(101) surface of α-cristobalite SiO2 with a single-silanol density of 4.9 nm⁻², C atom (in C6H19N3OTa; bonded to 3 H and N; one of 6 alike) of the adsorbed product of the step O-Ta(NMe2)4* + H2O → O-Ta(NMe2)3(OH)* + HNMe2 (earlier: Ta(NMe2)5 binds at O-H and loses NMe2 as HNMe2), coverage = 0.61/nm2; r2SCAN on r2SCAN+rVV10 geometries (remark: the product may have lower forms); net Bader charge of the carbon atom in the ground state: 0.35 e; final-state partial charge on C from Bader analysis, including the charge of the core hole: -0.75 e; number of electrons gained by the adsorbate on core-hole formation from Bader analysis, which overestimates the charge transfer: 0.09; spread of initial-state C 1s binding-energy shifts over like sites (maximum minus minimum): 0.50 eV